First-principles data

r2SCAN gives an O atom (neighbours Ga at 1.85 Å (which has 4 O), Ga at 1.89 Å (4 O), Ga at 1.98 Å (3 O); 3.07 Å from the defect) at an O vacancy (charge 0; the missing O was bonded to 1 Ga and 3 Zn; nearest metals Zn at 1.6 Å, Ga at 1.6 Å, Zn at 1.8 Å, Ga at 3.0 Å and Zn at 3.0 Å) in amorphous GaZnO_x (Ga/Zn = 1/1) (remark: such values missed their lab check; a learned potential made the glass) a ¹⁷O C_Q of 5.58 MHz and a quadrupolar asymmetry parameter ηQ of 0.47.

LAK on r2SCAN geometries gives an O atom (bonded to 4 In at 2.15 to 2.33 Å) in amorphous InGaO_x (In/Ga = 3/1) (melt-quench model no. 7, without defects) (remark: such values missed their lab check; a learned potential made the glass; the sign means little, as η is near 1) a ¹⁷O C_Q of 1.57 MHz.